[GGA-PBEsol] (110) Cu2 Hg1 Se2 Si1 Te2 surface (Fmm2, orthorhombic), 14.8 Å slab: E_surf = 0.47 J/m2